crystal; case; theory; remark; result
SiCl4 adsorbed on silanol-terminated α-cristobalite SiO2(101), 4.9 single (non-geminal) silanols per nm²; intact molecule, surface coverage 0.61 nm^-2; RPA+rSE@PBEsol//r2SCAN+rVV10; not checked against measurements; adsorption energy (negative if bound) -0.38 eV
Pt(MeCp)Me3 adsorbed on bare amorphous InGaZnO4; coverage 0.86 per nm², intact; r2SCAN+rVV10; "not checked against measurements; one small patch, and a learned potential made the glass"; adsorption energy (negative if bound) -1.55 eV
Al(CH3)ClI adsorbed on Al-terminated Al3Ti(110); -; r2SCAN+rVV10//rev-vdW-DF2; "the same calculation in rev-vdW-DF2 missed its lab check; some starts fell apart, so it may be short-lived"; "adsorption energy (negative if bound) -1.99 eV; formation energy (against Al(s), CH4(g), HCl(g), HI(g) and H2(g)) -3.42 eV"
AlMe2Cl adsorbed on fluorinated wurtzite ZnO(10-10), with 11.9 F per nm²; intact molecule, surface coverage 0.75 nm^-2; RPBE-D3//r2SCAN+rVV10; "not checked against measurements; counts from the monomer, though the vapour can be largely dimers; the surface is metastable, as it has a lower form; at best metastable, as a reacted form is lower in r2SCAN+rVV10; a bond of the surface opens"; adsorption energy (negative if bound) -1.57 eV
atomic F adsorbed on chlorinated α-Al2O3(0001), with 5.1 terminal Cl and 5.1 bridging OH per nm²; coverage 0.73 per nm²; ωB97M-V//r2SCAN+rVV10; "not checked against measurements; distant slab atoms move, so it may depend on the cell's size; at best metastable, as a reacted form is lower in r2SCAN+rVV10"; "adsorption energy (negative if bound) -1.75 eV; adsorption energy (against half a free F2 molecule) -0.93 eV"
adsorbed C2H4 on Mo(110) with preadsorbed O at 8.0 atoms/nm²; in-plane cell area 1.12 nm²; rev-vdW-DF2; this method missed its lab check on clean surfaces; "adsorption energy (negative if bound) -1.29 eV; change in adsorption energy from the clean surface (positive if weaker) 0.50 eV"
F adsorption on bare β-Ga2O3(010); coverage of 0.73 nm⁻²; rev-vdW-DF2//r2SCAN+rVV10; "not checked against measurements; the gap nearly closes, so it's sensitive to the cell and method; the surface is metastable, as it has a lower form"; "adsorption energy (negative if bound) -4.15 eV; adsorption energy (against half a free F2 molecule) -2.98 eV"
SiMe3(NMe2) adsorbed on Si(111), with one CH3 on each top Si atom; intact molecule, surface coverage 0.87 nm^-2; rev-vdW-DF2//r2SCAN+rVV10; not checked against measurements; adsorption energy (negative if bound) -0.40 eV
H2O2 adsorbate on hydroxylated rutile SnO2(110) with surface densities of 4.7 nm⁻² terminal OH and 4.7 nm⁻² bridging OH; intact molecule, surface coverage 0.78 nm^-2; ωB97M-V//r2SCAN+rVV10; "not checked against measurements; depends on the slab's thickness"; adsorption energy (negative if bound) -0.59 eV
acetylacetone (enol) adsorbed on bare β-Si3N4(0001); intact molecule, surface coverage 0.67 nm^-2; rev-vdW-DF2//r2SCAN+rVV10; "not checked against measurements; the surface is metastable, as it has a lower form; at best metastable, as a reacted form is lower in r2SCAN+rVV10"; adsorption energy (negative if bound) -3.50 eV
cymene adsorbed on Ru(0001); cymene: p-cymene; r2SCAN+rVV10//rev-vdW-DF2; the same calculation in rev-vdW-DF2 missed its lab check; "adsorption energy (negative if bound) -3.25 eV; formation energy (against CH4(g) and H2(g)) 6.60 eV"
cyclo-CH2CH2CH2CH2CH2CH2/TiN(100) (N/Ti termination); -; r2SCAN+rVV10//rev-vdW-DF2; the same calculation in rev-vdW-DF2 missed its lab check; "adsorption energy (negative if bound) -0.57 eV; formation energy (against CH4(g) and H2(g)) 3.78 eV"